Calculated properties

Within r2SCAN, Sc3IrGa2Al3 (space group P-62m) is found to have a plasma energy ħω_p of 3.05 eV, a r.m.s. Fermi speed of 4.33 ×10⁵ m/s, an electrical resistivity times electron MFP of 24.5 ×10⁻¹⁶ Ω m², an ω_p,min of 2.93 eV, a Drude plasma energy (maximum over directions) of 3.26 eV and a ρλ product along the best axis of 22.2 ×10⁻¹⁶ Ω m².

LaIr3Ge2 (space group P6/mmm) was studied in r2SCAN, where its bulk modulus B_0 equals 194 GPa.